Calculated properties

- NH<sub>2</sub>* → NH* + H* over Mo(110) with a NH precoverage of 7.1 per nm², 1.12 nm² cell: optB88-vdW//rev-vdW-DF2 (remark: the same calculation in rev-vdW-DF2 missed its lab check on clean surfaces' barriers; the layer has a lower arrangement that the search missed; the barrier may be too high, as the path starts above the reactants' lowest state; the layer rearranges into a lower form than its reference; the search may have missed a lower arrangement of the layer) activation barrier relative to the adsorbed reactant 0.69 eV, ΔΔE_TS (covered − clean, each vs. gas phase) 0.32 eV
- the reaction cyclo[C(C(C)(CH3))CHCHC(CH3)CHCH]* → cyclo[C(C(C)(CH3))CHCHC(CH2)CHCH]* + H* on Ru(0001): r²SCAN+rVV10//rev-vdW-DF2 (remark: the same calculation in rev-vdW-DF2 missed its lab check) activation barrier relative to the adsorbed reactant 0.50 eV